DFT results

rev-vdW-DF2 predicts that VZrS2Se2 (space group P-3m1) (at 1 GPa) has a largest atomic spin magnetic moment of 1.057 μB.